r2SCAN run on Lu2PdO4 in P2_1/c, point defect V_O[0], O-rich limit finished: defect formation energy = 4.26 eV
r2SCAN run on Pd3Bi2As in Cmc2_1, point defect V_Bi[0], Bi-rich limit finished: defect formation energy = 1.22 eV
r²SCAN+rVV10 run on cubic perovskite CsHgF3 in Pm-3m, neutral F vacancy, F-rich finished: defect formation energy = 3.45 eV
r2SCAN run on CaRu2GeN in Cmcm, point defect V_N[0], N-rich limit finished: defect formation energy = 2.97 eV
r²SCANh run on In5As3Se3 in Cm, neutral Se vacancy, Se-rich finished: defect formation energy = 2.55 eV
r2SCAN run on BaLaMgRuO6 in I-4, point defect V_O[0], O-rich limit finished: defect formation energy = 3.92 eV
r2SCAN run on orthorhombic LaLuO3, point defect V_La[0], La-rich limit finished: defect formation energy = 12.38 eV
r2SCAN run on Hf6Rh7Al16 in Fm-3m, point defect V_Al[0], Al-rich limit finished: defect formation energy = 2.51 eV